Computed values

GFN1-xTB (tight binding) run on Ga4AlP4Sb in Imm2, -3% biaxial strain in the (001) plane, other dimensions held finished: energy relative to the unstrained cell = 21.69 meV/atom, mean in-plane stress, positive in tension = -5.375 GPa